Simulation summary

monoclinic Y5TeSe5(010) surface (space group C2/m), 8.6 Å thick by DFT-r2SCAN → γ_surf 0.4 J/m2
monoclinic ordered ScAl0.5In0.5Se3 (space group Cm) by PET-MAD-S 1.6+D3(BJ) (machine-learned potential) → volume 24 Å3/atom
trigonal Ta3MoGa2C2(11-20) surface (space group P3m1), 7.7 Å thick by AM05 → DOS within ~0.2 eV of E_F 0.638 states/eV per atom
tetragonal Rh5Pt3(110) surface (space group P4/mmm), 9.6 Å thick by DFT-PBEsol → γ_surf 2.6 J/m2
rhombohedral Co2AgCu(11-20) surface (space group R3m), 7.8 Å thick by DFT-HSE06 (remark: doubtful: the run may have ended in a false, metastable or unconverged electronic or spin state) → net magnetization 1.0 μB/atom
rhombohedral Sc4RhAu2Ag (space group R-3m) by r2SCAN+SOC (remark: doubtful: it includes the strain energy of another functional's geometry) → enthalpy of formation -0.8 eV per atom
CrS2 (space group R3m), sheet, 3 layers by HISS → electron band mass 0.50 mₑ
B2 FeSi, bismuth dopant on a silicon site (BiSi), 1 in every 16 substituted by DFT-r2SCAN → cell parameter a 2.772 Å, average distance from the dopant site to its 8 nearest neighbors 2.501 Å, ΔV_atom/V_atom 4.952 %
orthorhombic Sr2Au3CuGa4 (space group C222), neutral copper interstitial (Cu_i), 30-atom supercell by DFT-r2SCAN → largest displacement of a host atom 0.421 Å
orthorhombic Ni3Ag5 (space group Cmmm) by DFT-PBEsol → enthalpy of formation 0.2 eV per atom
tetragonal Y4SiSb2 (space group I-42d), hafnium dopant on an yttrium site (HfY), 1 in every 16 substituted by DFT-HSE06 → substitutional energy 1.3 eV
monoclinic Ge6SiC(010) surface (space group Cm), 3.8 Å thick by DFT-HSE06 → theoretical minimum direct band gap 1.270 eV